C22H28Cd3N2O14P2 in P-1 | r2SCAN + spin-orbit coupling | valence spin splitting: 0.00 meV | valence spin splitting coefficient α: 0.00 eV Å | conduction spin splitting: 0.00 meV | conduction spin splitting coefficient α: 0.00 eV Å
C10H10BaO8S2 in C2/c | r2SCAN + spin-orbit coupling | valence spin splitting: 0.00 meV | valence spin splitting coefficient α: 0.00 eV Å | conduction spin splitting: 0.00 meV | conduction spin splitting coefficient α: 0.00 eV Å
Ba4BiSbO in I4mm | r2SCAN + spin-orbit coupling | valence spin splitting: 0.00 meV | conduction spin splitting: 0.00 meV
C20H24N2O14Rb2 in P-1 | r2SCAN + spin-orbit coupling | valence spin splitting: 0.00 meV | valence spin splitting coefficient α: 0.00 eV Å | conduction spin splitting: 0.00 meV | conduction spin splitting coefficient α: 0.00 eV Å
ordered Zr0.5Ti0.5CoSb in Pm | r2SCAN + spin-orbit coupling | valence spin splitting: 0.00 meV | valence spin splitting coefficient α: 0.06 eV Å | conduction spin splitting: 0.00 meV | conduction spin splitting coefficient α: 0.11 eV Å
Ag2InBSe4 in I-4 | r2SCAN + spin-orbit coupling | valence spin splitting: 18 meV | conduction spin splitting: 0.00 meV
C12H10Br2O3 in P-1 | r2SCAN + spin-orbit coupling | valence spin splitting: 0.00 meV | valence spin splitting coefficient α: 0.00 eV Å | conduction spin splitting: 0.00 meV | conduction spin splitting coefficient α: 0.00 eV Å
Ga2(SeO3)3 in P6_3/m | r2SCAN + spin-orbit coupling | valence spin splitting: 0.00 meV | valence spin splitting coefficient α: 0.00 eV Å | conduction spin splitting: 0.00 meV | conduction spin splitting coefficient α: 0.00 eV Å